| Compound | Space group | System | Functional | Result |
|---|---|---|---|---|
| Ag2CaCl4 | C2/m, No. 12 | on the lattice of Ag2CaBr4 | r²SCAN | bulk modulus 9 GPa |
| Hf4NbCrN6 | Amm2, No. 38 | - | PET-OMat-S (machine-learned potential) | lowest optical phonon at the zone centre (negative if imaginary) 117.8 cm⁻¹ |
| WMo3S6Se2 | Imm2, No. 44 | - | r²SCAN+D3(BJ) | mean electron effective mass 0.62 electron masses |
| Cd2Mg4S5Se | P3m1, No. 156 | - | PET-OMat-S (machine-learned potential) | elastic constant C44 15.90 GPa; Poisson's ratio (Hill average) 0.347; longitudinal speed of sound in a polycrystal 4.893 km/s; transverse speed of sound in a polycrystal 2.371 km/s; elastic Debye temperature 272.4 K |